r2SCAN shifted to the HSE06 gap run on Zn2PO4F [C2/c] finished: onset of direct absorption at 1 per μm = 6.64 eV, computed onset above band gap = 1.16 eV, onset of direct absorption at 10 per μm = 7.48 eV, direct absorption at 589 nm = 0.00 per μm, efficiency of an ideal solar cell 0.5 μm thick by direct absorption = 0.0 %
r2SCAN+rVV10 run on Cd2LiRbCl6 [C2/c] finished: nearest neighbours (Li–Cl) = 2.31 Å, nearest neighbours (Cd–Cl) = 2.44 Å, nearest neighbours (Rb–Cl) = 3.16 Å